PET-OMAD-S (machine-learned potential) gives orthorhombic TiNbGe₂ (Cmmm) a bulk modulus K of 136 GPa.
PBEsol predicts that trigonal CoPdNi (P3m1) has a bulk modulus K of 217 GPa.
MACE-MPA-0 (machine-learned potential) predicts that Nb2ZrTiO8 (Pm) has a bulk modulus K of 134 GPa.
MACE-MPA-0 (machine-learned potential) predicts that trigonal HfZr₂CN₂ (P3m1) has a bulk modulus K of 260 GPa.
PBEsol predicts that Hf2AlRu3 (P-3m1) has a bulk modulus K of 218 GPa.
PET-OMat-S (machine-learned potential) gives tetragonal Nb₅CN₄ (I4/m) a bulk modulus K of 284 GPa.
PBEsol gives tetragonal Hf₂SnSiO₈ (I4̄m2) a bulk modulus K of 212 GPa.
PBE+D3(BJ) gives hexagonal Al₂TeSe (P6̄m2) a bulk modulus K of 28 GPa.
PBE predicts that orthorhombic Cd₄HgTe₅ (Imm2) has a bulk modulus K of 34 GPa.
PET-OMat-S (machine-learned potential) gives Zr3Ta4C7 (C2/m) a bulk modulus K of 267 GPa.
PBEsol+D3(BJ) predicts that tetragonal Na₂Li₄CdCl₈ (I4/mmm) has a bulk modulus K of 30 GPa.
PBEsol predicts that trigonal SnPb₂Si₃Ge₆ (P31m) has a bulk modulus K of 58 GPa.
PBEsol gives NaLiN2O6 (R-3) a bulk modulus K of 36 GPa.
SevenNet-0 (machine-learned potential) gives rhombohedral NaLiTaNbO₆ (R3) a bulk modulus K of 92 GPa.
PBEsol predicts that zinc-blende InP (F-43m) has a bulk modulus K of 68 GPa. Measurements on it find a bulk modulus of 71.1 GPa (zincblende, 300 K, derived from measured elastic constants, ultrasonic wave velocity).
PET-MAD-S 1.6 (machine-learned potential) predicts that orthorhombic HfZrSi₂ (Pmc2₁) has a bulk modulus K of 134 GPa.
MACE-MPA-0 (machine-learned potential) predicts that monoclinic Au₃CuSn₄ (C2/m) has a bulk modulus K of 73 GPa.
PET-OMat-S (machine-learned potential) predicts that tetragonal TlGaTe₂ (I4/mcm) has a bulk modulus K of 20 GPa.
MACE-MPA-0 (machine-learned potential) predicts that CoCuAl (P3m1) has a bulk modulus K of 137 GPa.
PET-OMat-S (machine-learned potential) predicts that L12 AlCu₃ (Pm3̄m) has a bulk modulus K of 120 GPa.
PET-MAD-S 1.6 (machine-learned potential) gives TaNb3N4 (Imm2) a bulk modulus K of 239 GPa.
MACE-MPA-0 (machine-learned potential) predicts that NbW2Mo2 (Fmmm) has a bulk modulus K of 311 GPa.
PBE gives tetragonal MgZnO₂ (P4̄m2) a bulk modulus K of 121 GPa.
MACE-MPA-0 (machine-learned potential) predicts that monoclinic Sn₅Si₄C₃ (Cm) has a bulk modulus K of 72 GPa.
MACE-MPA-0 (machine-learned potential) gives orthorhombic CdCuGeO₄ (Pmc2₁) a bulk modulus K of 106 GPa.
MACE-MPA-0 (machine-learned potential) predicts that orthorhombic Nb₂W₃ (Fmmm) has a bulk modulus K of 294 GPa.
PBEsol gives CsAgO (I4/mmm) a bulk modulus K of 25 GPa.
PBEsol predicts that orthorhombic SnW₃O₈ (Immm) has a bulk modulus K of 237 GPa.
MACE-MPA-0 (machine-learned potential) gives Sn2Ge3Si7 (P3m1) a bulk modulus K of 70 GPa.
PET-OMat-S+D3(BJ) (machine-learned potential) predicts that InAl2As2Sb (Imm2) has a bulk modulus K of 60 GPa.
MACE-MPA-0 (machine-learned potential) predicts that orthorhombic In₄Al₂B₂SbAs₇ (Amm2) has a bulk modulus K of 60 GPa.
PBEsol gives YInGaAlN4 (Cm) a bulk modulus K of 143 GPa.